Computed values

Mg5TeSe4 (space group I4/mmm) was studied in DFT-r2SCAN, where its average volume per atom equals 21.7 A^3/atom.